Calculated properties

formula; case; functional; remark; E_rem, lowest value among the sites found, any ligands sourced from the surface [eV]
initially bare InP(110), after adsorbing 4.1 HBr per nm²; removal of one surface atom as InBr3(g), 1.47 nm² cell; HSE06//r2SCAN+rVV10; "not checked against measurements; an upper bound"; 3.51
HF-modified AlN(0001) (8.0 HF adsorbed per nm², top Al initially 75% NH2-capped and 25% NH3-capped); removal of one surface atom as NH3(g), 1.00 nm² supercell; r2SCAN+rVV10; "not checked against measurements; an upper bound; the polar slab has an unscreened field"; 0.53
initially bare amorphous InGaZnO4, after adsorbing 12.0 HF per nm²; removal of one surface atom as InF3(g), 1.16 nm² cell; HSE06//r2SCAN+rVV10; "not checked against measurements; a rebuilt layer, which a real surface needn't reach; an upper bound; one patch of a glass that a learned potential made"; 3.84
Al(110) slab, initially bare, with I surface coverage of 8.9 atoms per square nanometre; removal of one surface atom as AlI2(g), 0.90 nm² supercell; RPBE//r2SCAN+rVV10; "not checked against measurements; a rebuilt layer, which a real surface needn't reach; an upper bound"; 1.38
F adsorbed on clean TiN(100), coverage 8.4 nm⁻²; removal of one surface atom as TiF(g), 0.71 nm² supercell; r2SCAN+rVV10; "not checked against measurements; an upper bound"; 7.48
restructured amorphous SiO2 surface bearing OH groups following uptake of 4.1 HF per nm²; removal of one surface atom as H2O(g), 1.45 nm² supercell; RPBE//r2SCAN+rVV10; "not checked against measurements; a rebuilt layer, which a real surface needn't reach; an upper bound; one patch of a glass that a learned potential made"; 0.52
Si(100)-(2×1):H (one H on each dimer atom) with 3.4 H per nm² replaced by Br; removal of one surface atom as SiBr2(g), 1.18 nm² supercell; RPBE//r2SCAN+rVV10; "not checked against measurements; an upper bound"; 4.72
otherwise bare amorphous HfO2 slab carrying 2.5 adsorbed HF per nm²; removal of one surface atom as H2O(g), 1.20 nm² supercell; RPBE//r2SCAN+rVV10; "not checked against measurements; a rebuilt layer, which a real surface needn't reach; an upper bound; one patch of a glass that a learned potential made"; 1.51
HF/fluorinated In2O3(111) (bixbyite, 2.3 HF per nm² adsorbed on a surface with 3.4 bridging F per nm²); removal of one surface atom as H2O(g), 1.78 nm² supercell; r2SCAN+rVV10; "not checked against measurements; a rebuilt layer, which a real surface needn't reach; an upper bound"; 1.38
initially clean (0001) facet of α-phase Al2O3 with HF adsorbed to a surface density of 2.9 × 10¹⁴ molecules/cm²; removal of one surface atom as H2O(g), 1.37 nm² supercell; rev-vdW-DF2//r2SCAN+rVV10; "not checked against measurements; an upper bound"; 2.38
initially bare bixbyite Y2O3(111), after adsorbing 1.5 HF per nm²; removal of one surface atom as H2O(g), 1.94 nm² cell; rev-vdW-DF2//r2SCAN+rVV10; "not checked against measurements; an upper bound"; 3.11
fluorinated wurtzite ZnO(0001), with 5.6 bridging F per nm², after adsorbing 5.5 HF per nm²; removal of one surface atom as ZnF2(g), 1.08 nm² cell; r2SCAN+rVV10; "not checked against measurements; a rebuilt layer, which a real surface needn't reach; an upper bound; the polar slab has an unscreened field"; 4.77
Pt(110) slab, initially bare, with Cl surface coverage of 18.4 atoms per square nanometre; removal of one surface atom as PtCl4(g), 0.87 nm² supercell; RPBE//r2SCAN+rVV10; "not checked against measurements; a rebuilt layer, which a real surface needn't reach; an upper bound"; 1.90
Cu(110) slab, initially bare, with H surface coverage of 16.7 atoms per square nanometre; removal of one surface atom as CuH(g), 0.72 nm² supercell; rev-vdW-DF2//r2SCAN+rVV10; "not checked against measurements; a rebuilt layer, which a real surface needn't reach; an upper bound"; 2.84
Si0.5Ge0.5(100)-2×1 with one Cl per dimer atom, post-replacement of 4.9 Cl/nm² with F; removal of one surface atom as SiF3(g), 1.23 nm² supercell; r2SCAN+rVV10; "not checked against measurements; a rebuilt layer, which a real surface needn't reach; an upper bound; one random arrangement of the alloy"; 2.66
Cl-covered Ge(100) at 1.6 Cl atoms/nm², starting from the clean p(2×2) buckled-dimer surface; removal of one surface atom as GeCl(g), 1.28 nm² supercell; RPBE//r2SCAN+rVV10; "not checked against measurements; an upper bound"; 3.22
F adsorbed on clean GaN(10-10), coverage 6.1 nm⁻²; removal of one surface atom as GaF3(g), 0.99 nm² supercell; r2SCAN+rVV10; "not checked against measurements; a rebuilt layer, which a real surface needn't reach; an upper bound"; 3.93
initially bare (110) surface of rutile TiO2 after exchanging 7.8 oxygen atoms per square nanometer for 2 fluorine atoms apiece; removal of one surface atom as TiF4(g), 1.15 nm² supercell; HSE06//r2SCAN+rVV10; "not checked against measurements; a rebuilt layer, which a real surface needn't reach; an upper bound; sensitive to the slab's thickness"; 2.81
rearranged clean β-Ga2O3(010) + 7.3 adsorbed HBr per nm²; removal of one surface atom as GaBr3(g), 1.37 nm² supercell; r2SCAN+rVV10; "not checked against measurements; a rebuilt layer, which a real surface needn't reach; an upper bound"; 1.35
Mo(110) slab, initially bare, with F surface coverage of 14.3 atoms per square nanometre; removal of one surface atom as Mo(g), 0.84 nm² supercell; rev-vdW-DF2//r2SCAN+rVV10; "not checked against measurements; an upper bound"; 7.32
Ir(111) slab, initially bare, with I surface coverage of 3.9 atoms per square nanometre; removal of one surface atom as IrI3(g), 0.76 nm² supercell; r2SCAN+rVV10; "not checked against measurements; an upper bound"; 10.17
MoS2 monolayer with an O adatom density of 2.9 nm⁻²; removal of one surface atom as SO(g), 1.40 nm² supercell; HSE06//r2SCAN+rVV10; "not checked against measurements; an upper bound; this coverage is unstable against its neighbours, or a lower structure was missed"; 3.38
4H-SiC(0001), with one H on each top Si atom, after adsorbing 4.1 HCl per nm²; removal of one surface atom as CCl4(g), 0.98 nm² supercell; HSE06//r2SCAN+rVV10; "not checked against measurements; a rebuilt layer, which a real surface needn't reach; an upper bound; on the hexagonally stacked one of this polytype's two terraces"; 10.88
hydroxylated monoclinic ZrO2 (-111) surface with 4.5 bridging OH/nm², after uptake of 6.0 HCl/nm²; removal of one surface atom as ZrCl4(g), 1.33 nm² supercell; r2SCAN+rVV10; "not checked against measurements; a rebuilt layer, which a real surface needn't reach; an upper bound"; 5.35
initially clean β-Si3N4(10-10) with 1.5 N/nm² replaced by F (3 F per N); removal of one surface atom as SiF4(g), 1.32 nm² supercell; HSE06//r2SCAN+rVV10; "not checked against measurements; a rebuilt layer, which a real surface needn't reach; an upper bound"; 10.01
initially bare (100)-oriented MgO after a surface uptake of 2.8 × 10¹⁴ HBr/cm²; removal of one surface atom as MgBr2(g), 1.41 nm² supercell; HSE06//r2SCAN+rVV10; "not checked against measurements; a rebuilt layer, which a real surface needn't reach; an upper bound"; 2.69
Ru(0001) slab, initially bare, with H surface coverage of 23.8 atoms per square nanometre; removal of one surface atom as RuH(g), 0.76 nm² supercell; rev-vdW-DF2//r2SCAN+rVV10; "not checked against measurements; an upper bound"; 6.78
W(110) slab, initially bare, with Cl surface coverage of 4.7 atoms per square nanometre; removal of one surface atom as WCl4(g), 0.85 nm² supercell; RPBE//r2SCAN+rVV10; "not checked against measurements; an upper bound"; 7.47